DFT results

crystal; system; theory; remark; result
a free-standing (100) film of 6 cation layers cut from antipolar orthorhombic (Pbca) Hf0.5Zr0.5O2; indexed on a 10.0 × 5.2 × 5.1 Å cell, Hf and Zr in alternate planes, with 1 × (O replaced by 2 Cl) on each face per 27 Å² cell; r²SCAN+rVV10; not checked against measurements; "mean bond length of surface chlorine with 2 cation neighbours 2.61 Å; Bader partial charge averaged over surface chlorine atoms bridging 2 cations -0.64 e; mean bond length of surface oxygen with 2 cation neighbours 1.91 Å; Bader partial charge averaged over surface oxygen atoms bridging 2 cations -1.15 e; mean bond length of surface oxygen with 4 cation neighbours 2.18 Å; Bader partial charge averaged over surface oxygen atoms bridging 4 cations -1.36 e"
alpha-Bi₂Se₃; P_Bi center, μ_i = μ_i(pure element) for every species; rev-vdW-DF2 with HSE06 band edges; not checked against measurements; "formation energy ΔE_f with the Fermi level at the center of the bandgap 1.09 eV; lowest-formation-energy charge state at midgap 0.00 e"